Computed values

Q: What does GAM give for Nb4SiBi2(101) surface (space group I4/mcm) (film thickness 11.1 Å)?
A: The vacuum work function is 3.8 eV.

Task: estimate the r2SCAN meta-GGA result for AlZn2PdPt2Ti3(010) surface (space group Amm2) (film thickness 6.4 Å).
Answer: vacuum work function 4.4 eV